Computed values

a-Si<sub>3</sub>N<sub>4</sub> slab terminated by NH<sub>2</sub> (4.3 nm⁻²) and NH (4.3 nm⁻²), tricarbonyl(trimethylenemethane)ruthenium adsorbed on a full inhibitor layer of butanoic acid (bound by nPrCOOH + NH2* → C4H7O2* + NH3; 4.3 per nm²), 1.16 nm² of surface per supercell | ωB97M-V//r2SCAN+rVV10 (remark: not checked against measurements; one patch of a glass that a learned potential made; the slab has a lower form) | energy of molecular adsorption, with negative values meaning bound: -0.62 eV
bare TiN(100), MoCl5 adsorbed on a full inhibitor layer of hexanethiol (bound by HexSH → C6H13S* + ½ H2; 5.6 per nm²), less one molecule per cell,, 1.78 nm² cell | r2SCAN+rVV10 (remark: not checked against measurements; the adsorbed precursor is ionized, so this holds only at about one per cell) | energy of molecular adsorption, with negative values meaning bound: -1.23 eV
bare Ru(0001), NH3 adsorbed on a full inhibitor layer of acetylacetone (enol) (bound by Hacac → C5H7O2* + ½ H2; 2.5 per nm²), 1.57 nm² cell | RPBE//r2SCAN+rVV10 (remark: r2SCAN+rVV10 missed its lab check on layers' densities and losses) | energy of molecular adsorption, with negative values meaning bound: 0.32 eV
a-Al<sub>2</sub>O<sub>3</sub> with an OH site density of 7.2 sites/nm², trimethylaluminium adsorbed on a full inhibitor layer of (dimethylamino)trimethylsilane (bound by SiMe3(NMe2) + H* → SiC3H9* + C2H7N; 2.7 per nm²), 1.11 nm² of surface per supercell | rev-vdW-DF2//r2SCAN+rVV10 (remark: not checked against measurements; one patch of a glass that a learned potential made; the slab has a lower form) | energy of molecular adsorption, with negative values meaning bound: -0.65 eV
a-TiO<sub>2</sub> with an OH site density of 4.1 sites/nm², tricarbonyl(1,3-cyclohexadiene)ruthenium adsorbed, 1.46 nm² of surface per supercell | optB88-vdW//r2SCAN+rVV10 (remark: not checked against measurements; one patch of a glass that a learned potential made) | energy of molecular adsorption, with negative values meaning bound: -1.12 eV
Mo (110), bare, diethylzinc adsorbed on a full inhibitor layer of aniline (bound by aniline → C6H6N* + ½ H2; 2.6 per nm²), less one molecule per cell,, 1.54 nm² of surface per supercell | r2SCAN+rVV10 (remark: not checked against measurements) | energy of molecular adsorption, with negative values meaning bound: -1.95 eV
a-HfO<sub>2</sub> with an OH site density of 6.7 sites/nm², tetrakis(dimethylamido)hafnium adsorbed on a full inhibitor layer of bis(dimethylamino)dimethylsilane (bound by SiMe2(NMe2)2 + H* → SiC4H12N* + C2H7N; 1.7 per nm²), 1.19 nm² of surface per supercell | optB88-vdW//r2SCAN+rVV10 (remark: not checked against measurements; one patch of a glass that a learned potential made) | energy of molecular adsorption, with negative values meaning bound: -1.16 eV
Cu (111), bare, tricarbonyl(trimethylenemethane)ruthenium adsorbed on a full inhibitor layer of 1-octanethiol (bound by OctSH → C8H17S* + ½ H2; 6.1 per nm²), less one molecule per cell,, 1.48 nm² of surface per supercell | rev-vdW-DF2//r2SCAN+rVV10 (remark: not checked against measurements) | energy of molecular adsorption, with negative values meaning bound: -0.50 eV
W (110), bare, HfI4 adsorbed on a full inhibitor layer of butylphosphonic acid (bound by BuPO3H2 → PC4H10O3* + ½ H2; 5.4 per nm²), less one molecule per cell,, 1.48 nm² of surface per supercell | optB88-vdW//r2SCAN+rVV10 (remark: not checked against measurements; the reference layer relaxed to a lower form) | energy of molecular adsorption, with negative values meaning bound: -0.77 eV
a-SiO<sub>2</sub> with an OH site density of 4.1 sites/nm², bis(cyclopentadienyl)ruthenium adsorbed on a full inhibitor layer of (dimethylamino)trimethylsilane (bound by SiMe3(NMe2) + H* → SiC3H9* + C2H7N; 2.8 per nm²), less one molecule per cell,, 1.45 nm² of surface per supercell | r2SCAN+rVV10 (remark: not checked against measurements; one patch of a glass that a learned potential made; the slab has a lower form) | energy of molecular adsorption, with negative values meaning bound: -0.69 eV
OH- and H-passivated Si(100)-(2×1) with one of each on every dimer and the OH groups lined up on a single side of the row, butanethiol adsorbed, 1.18 nm² of surface per supercell | rev-vdW-DF2//r2SCAN+rVV10 (remark: not checked against measurements) | energy of molecular adsorption, with negative values meaning bound: -0.65 eV
hydroxylated m-ZrO<sub>2</sub>(-111) surface (4.5 bridging OH/nm²), H2O adsorbed on a full inhibitor layer of acetylacetone (enol) (bound by Hacac + OH* → C5H7O2* + H2O; 3.0 per nm²), 1.33 nm² of surface per supercell | HSE06-D3(BJ)//r2SCAN+rVV10 (remark: r2SCAN+rVV10 missed its lab check on layers' densities and losses) | energy of molecular adsorption, with negative values meaning bound: -0.75 eV